Q: What does hybrid DFT (HSE06) give for F on O's site next to Sc on Hf's site in HfO2 (space group Pca21) (in its lowest form at each charge) (remark: not checked against measurements)?
A: The thermodynamic transition level ε(0/-2) relative to the valence band maximum at a hydrostatic volumetric strain of -1.5% is 5.699 eV, the thermodynamic transition level ε(0/-2) relative to the valence band maximum at a hydrostatic volumetric strain of +1.5% is 5.602 eV, the CTL (0/-2) referenced to the valence band edge, -2% in-plane biaxial strain on (001) is 5.599 eV, the CTL (0/-2) referenced to the valence band edge, +2% in-plane biaxial strain on (001) is 5.631 eV, the (0/-2) charge transition level above the VBM at -1% strain under uniaxial stress along [100] is 5.631 eV and the (0/-2) charge transition level above the VBM at +1% strain under uniaxial stress along [100] is 5.663 eV.